DFT results

Calculations on ReMoPAs3 in Cm with DFT-r2SCAN yield a mean distance from the Re site to its 8 nearest neighbours of 2.611 Å.